DFT results

Q: What does transition-state theory on PBE0-D3(BJ) give for the gas-phase reaction Zr(OEt)4 + H2O → Zr(OH)(OEt)3 + EtOH (remark: not checked against measurements; the saddle lies below the separated products; the reactants first form a complex; the barrier from the reactants' complex may be much higher)?
A: The log10 of the rate per molecule in s⁻¹ under 100 Pa of the co-reactant (200 °C) is 2.9, the log10 of the rate per molecule in s⁻¹ under 100 Pa of the co-reactant (300 °C) is 2.7 and the log10 of the rate per molecule in s⁻¹ under 100 Pa of the co-reactant (400 °C) is 2.6.

Q: What does r2SCAN+rVV10 give for Pca2_1 ZrO2:(Gd,Sc) with 6.25% Gd and 6.25% Sc on the cation sublattice and 3.12% charge-compensating V_O on the O sublattice (stress-free, one quasi-random Zr28Gd2Sc2O62 cell, uniform polarization reversal with the polar and spacer layers swapping roles) (remark: a more distorted form of the stress-free polar phase is lower; 4f levels left out)?
A: The volume per cation site (at the transition state) is 34.24 Å³ and the computed band gap (at the transition state) is 4.19 eV.

Q: What does a mean-field microkinetic model on optB88-vdW//rev-vdW-DF2 (worse than guessing on published processes) give for thermal ALD of TiAl on Al-terminated γ-TiAl(110) from Ti(N(CH3)2)2Cl2, then Al(CH3)3 (doses: 10 Pa for 2 s then 100 Pa for 10 s, with 5 s purges) (remark: this model missed its lab check; growth from the precursor alone may be false; the model has no sink for the precursor's carbon, so any that stays limits growth; saturation is unsure, as dense layers rebuild the surface; no growth of TiAl, with solid TiC favoured; that may be false, as this functional puts deposition too far uphill; not yet steady)?
A: The net Al growth per cycle (200 °C) is 0.024 atoms/nm², the net Ti growth per cycle (200 °C) is 0.072 atoms/nm², the net Al growth per cycle (300 °C) is 0.021 atoms/nm² and the net Ti growth per cycle (300 °C) is 0.00 atoms/nm².

Q: What does harmonic transition-state theory on r2SCAN+rVV10//rev-vdW-DF2 give for the loss of one O atom from adsorbed MoO2I to the Mo(321) surface, leaving MoOI* and O* (remark: the same calculation in rev-vdW-DF2 missed its lab check on barriers)?
A: The log10 of the forward rate constant in s⁻¹ (200 °C) is 11.6, the log10 of the forward rate constant in s⁻¹ (300 °C) is 11.9, the log10 of the forward rate constant in s⁻¹ (400 °C) is 12.0 and the log10 of the backward rate constant in s⁻¹ (300 °C, per site at unit coverages) is 3.9.

Task: estimate the r2SCAN+rVV10 result for initially unpassivated RuAl(110) with hydrogen adsorbed to an areal density of 1.0 atoms/nm² (1.00 nm² cell) (remark: from a provisional projection; r2SCAN+rVV10's magnetism here may be an artefact).
Answer: mean H-Ru ICOHP (added H bonded to 2 Ru) -1.90 eV and mean H-Ru bond order ICOBI (added H bonded to 2 Ru) 0.27

Task: estimate the ωB97M(2)//PBE0-D3(BJ) result for the gas-phase reaction AlCl2 → AlCl + Cl (remark: not checked against measurements).
Answer: bond dissociation enthalpy at 298 K 283.4 kJ/mol

Task: estimate the RPBE//rev-vdW-DF2 result for the reaction 2 Ni(CO)4(g) + 1/2 Si2H6(g) → Ni2Si(s) + 8 CO(g) + 3/2 H2(g) (remark: this method missed its lab check, putting depositions too far uphill).
Answer: electronic reaction energy 3.69 eV, reaction free energy with each gas at 1 bar (200 °C) -1.13 eV, reaction free energy with each gas at 1 bar (300 °C) -2.05 eV and reaction free energy with each gas at 1 bar (400 °C) -2.95 eV

Q: What does transition-state theory on optB88-vdW//r2SCAN+rVV10 give for the reaction Ru(EtCp)2 → C14H17Ru* + H* (by C-H scission; Ru(EtCp)2 = bis(ethylcyclopentadienyl)ruthenium) at a full inhibitor layer of (dimethylamino)trimethylsilane (bound by SiMe3(NMe2) → SiC5H14N* + ½ H2; 1.9 per nm²) on clean Ru(0001) surface (1.57 nm² cell, gas at 10 Pa) (remark: not checked against measurements; from a constrained structure, not a true saddle; the inhibitors move aside, over an unknown barrier; the top may be a constrained point on the way into the layer; with estimated vibrations)?
A: The Arrhenius activation energy of the reaction from the adsorbed state (250 °C) is 0.41 eV, the log10 of the rate constant of the reaction from the adsorbed state in s⁻¹ (250 °C) is 8.1, the log10 of the reverse rate constant in s⁻¹ (250 °C) is 8.8 and the log10 of the reaction probability per collision (250 °C) is -3.8.